First-principles data

Calculations on the (10-10) surface plane of NiAs-type chromium(II) telluride (7.0 Å thick film) with PBEsol yield a magnetization M of 1.95 μB per atom.
Calculations on the (100) surface of Ni3Fe in I4/mmm (7.0 Å film) with PBEsol yield a magnetization M of 1.23 μB per atom.
Calculations on FeCo2 in P-3m1 with rSCAN yield a magnetization M of 2.13 μB per atom.
Calculations on LiNbO3-type manganese metastannate with LDA+U (remark: not the ground state) yield a magnetization M of 1.00 μB per atom.
Calculations on the (111) surface plane of L12 Fe3Ge (6.3 Å thick film) with r2SCAN yield a magnetization M of 1.95 μB per atom.
Calculations on hexagonal Sn6Mn6Mg in P6/mmm with r2SCAN+rVV10 yield a magnetization M of 1.57 μB per atom.
Calculations on the (100) surface plane of monoclinic Co6Ir in C2/m (12.4 Å thick film) with PBEsol yield a magnetization M of 1.46 μB per atom.
Calculations on the (110) surface plane of B2 iron monoaluminide (6.0 Å thick film) with PBE yield a magnetization M of 0.79 μB per atom.
Calculations on the (010) surface of CoFe in P21/m (8.0 Å film) with PBE yield a magnetization M of 2.28 μB per atom.
With PBE, we obtain for the (11-20) surface plane of L11 PtCo (5.4 Å thick film) a magnetization M of 1.15 μB per atom.
With PBEsol, we obtain for a (0001) film of Nb2Mn (about 11 Å thick ({111} on the underlying cubic axes), with Ti for the outermost Nb) a magnetization M of 0.00 μB per atom.
With rev-vdW-DF2, we obtain for cubic Ru4Mn8Si3Ge in P-43m (remark: doubtful) a magnetization M of 0.50 μB per atom.